Calculated properties

monoclinic ZrO2 (P21/c), Cl on O's site next to Hf on Zr's site, charge 0, spin 1/2, on the O site with 3 Zr at a mean 2.09 Å, about C1 symmetry, nucleus: Zr with 7 O at 2.06 to 2.29 Å, 3.12 Å from the atom with the most spin; r2SCAN on HSE06 geometries (remark: hardly checked against measurements for such a metal; much of the isotropic part may be the PAW potential's error; the isotropic part is numerically unsure by about 3 MHz; the orbital term is left out, and may be large; the isotropic part lacks core polarization; in a test radical the isotropic part was over 25% off the all-electron value); isotropic ⁹¹Zr HFCC: 28.7 MHz